Calculated properties

InGa4P2As3 [Imm2], -2% uniaxial strain along [010] by GFN1-xTB (tight binding) -> volume 23.4 Å³ per atom